crystal & symmetry & method & R(450 nm) [%] & R(550 nm) [%] & R(633 nm) [%] & R(650 nm) [%] \\
\hline
rhombohedral HfZrAuC & R3m & r2SCAN meta-GGA & 43 & 43 & 51 & 53 \\
cubic Ho$_4$RhCd & F-43m & r2SCAN meta-GGA & 59 & 53 & 51 & 50 \\
tetragonal Ta$_3$Nb$_4$Sn & P4/mmm & r2SCAN meta-GGA & 46 & 53 & 58 & 59 \\
monoclinic Cu$_2$Au$_8$In & C2/m & r2SCAN meta-GGA & 51 & 62 & 78 & 81 \\